DFT results

Y-Ni-Au compound YNiAu (P21/c, no. 14), (001) surface, 3.4 Å film / LDA (remark: doubtful: it includes the strain energy of another functional's geometry) / γ_surf 2.0 J/m²
Sc4NiCu2Ga (R-3m), (11-20) surface, 4.5 Å film / r²SCAN / γ_surf 1.3 J/m²